When cubic SrHfO3 [Pm-3m] is calculated with DFT (PBE), the lowest zone-center optical phonon frequency (negative if imaginary) is -37.66 1/cm.